DFT (r2SCAN) run on PdNb2O3S3 [Cm] finished: density of states within about 0.2 eV of the Fermi energy = 0.130 states/eV per atom
optB88-vdW run on WMoSeTe3 [P3m1], Cu_i^{0}, supercell size: 24 atoms, reference: pure elements finished: formation enthalpy = 1.51 eV